Calculated properties

## Hf4Pd(110) slab in I4/mmm, #139, 9.0 Å film
MVS results
work function: 3.85 eV